Computed values

[SCAN] La₃Au₃Bi₂AsH₃ (R3, No. 146): mh* (harmonic average over directions) = 0.138 mₑ
[r2SCAN+rVV10] chromium selenide bromide (CrSeBr) (C2/m, No. 12), cell parameters taken from CrTeBr: mh* (harmonic average over directions) = 2.301 mₑ, highest spin moment of any atom = 3.171 μ_B
[PBEsol] Li₂InGaS₄ (I4̄2m, No. 121) (remark: doubtful): mh* (harmonic average over directions) = 0.611 mₑ
[r2SCAN] InScZnO₄ (R3m, No. 160), (0001)-plane biaxial strain: -2% (remark: doubtful): mh* (harmonic average over directions) = 1.615 mₑ
[N12] BaMgAg2Ta2O8 (P-3) (remark: doubtful): mh* (harmonic average over directions) = 4.815 mₑ
[PBEsol] Na5H4F (R-3m), +1% biaxial strain in the (0001) plane: mh* (harmonic average over directions) = 2.153 mₑ, energy relative to the unstrained structure = 0.397 meV atom⁻¹, mean in-plane stress (negative in compression) = 0.635 GPa
[r2SCAN] LaZrNO₂ (I2₁2₁2₁, No. 24): mh* (harmonic average over directions) = 1.263 mₑ
[HSE06] Ba₂GaO₃Br (P4/nmm, No. 129), cell parameters taken from Ba₂InO₃Br (remark: doubtful): mh* (harmonic average over directions) = 1.556 mₑ